Calculated properties

The etch step (*O)SiF3 + HCl(g) → *OH + SiClF3(g) (HCl breaking the last Si-O back bond; once the site has reacted with 2 HF) on (101) face of α-cristobalite SiO₂ carrying 4.9 NH₂ per nm² (1.63 nm² surface cell) was studied in r2SCAN+rVV10 (remark: a proton is already shared or passed in the adsorbed state; the surface is metastable, as it has a lower form), where its zero-point correction to the activation barrier (from the adsorbed state) equals -0.11 eV and its zero-point correction to the adsorption energy before reaction equals 0.15 eV.

The etch step (*Ge)(*GeH)2Ge(NH2) + H2O(g) → (*Ge)(*GeH)Ge(NH2)(OH) + *GeH2 (H2O breaking the Ge-Ge chain bond) on H-terminated Ge(110) (one H per surface Ge atom) (1.36 nm² surface cell) was studied in r2SCAN+rVV10, where its zero-point correction to the activation barrier (from the adsorbed state) equals -0.10 eV, its zero-point correction to the transition-state energy (relative to the separated reactants) equals -0.02 eV, its zero-point correction to the adsorption energy before reaction equals 0.08 eV and its zero-point correction to the reaction energy (from the separated reactants to the product) equals 0.04 eV.